Computed values

* Pd (space group Fm-3m), (110) surface, 8.4 Å film: MEAM (force field) surface energy 1.73 J/m2; vs measured: Pd (fcc, Fm-3m): mean surface energy 2.1 J/m²
* ordered CsIn0.5Al0.5Br2Cl (space group I4/mmm), (100)-oriented surface, 7.9 Å film: MACE-MPA-0 (machine-learned potential) (remark: doubtful: the cells may differ in a second way, such as a distortion that only some of them made, so their differences needn't come from the stated change) surface energy 0.00 J/m2
* Pt3Au2Ag (space group Amm2), (010)-oriented surface, 5.5 Å film: PET-OMAD-S (machine-learned potential) surface energy 1.46 J/m2
* ordered Zr0.25Ti0.75N (space group C2/m), (010)-oriented surface, 4.6 Å film: LDA (remark: doubtful: it includes the strain energy of another functional's geometry) surface energy 3.28 J/m2
* pyrite-type RhTe2, (001)-oriented surface, 12.9 Å film: r²SCAN surface energy 0.44 J/m2
* TaNbSe3 (space group P21/m), (010)-oriented surface, 3.4 Å film: PET-MAD-S 1.6 (machine-learned potential) surface energy 0.67 J/m2
* rhombohedral Bi, (11-20)-oriented surface, 9.2 Å film: PBEsol+D3(BJ) (remark: doubtful: it includes the strain energy of another functional's geometry) surface energy 0.70 J/m2; vs measured: Bi (phase not stated): mean surface energy 0.5 J/m² (513 K)
* K2NiF4-type Ba2RuO4, (001)-oriented surface, 6.8 Å film: MACE-MPA-0 (machine-learned potential) surface energy 0.33 J/m2
* W2FeB2 (space group Immm), (100)-oriented surface, 7.9 Å film: MACE-MPA-0 (machine-learned potential) surface energy 3.98 J/m2
* Ca2CuO2Cl2 (space group I4/mmm), (100)-oriented surface, 3.8 Å film: PBEsol surface energy 0.65 J/m2
* Li2Ag5 (space group C2/m), (100) surface, 14.6 Å film: PBE surface energy 0.73 J/m2
* Si5C3 (space group Cm), (010)-oriented surface, 4.8 Å film: vdW-DF-C09 (remark: doubtful: it includes the strain energy of another functional's geometry) surface energy 1.56 J/m2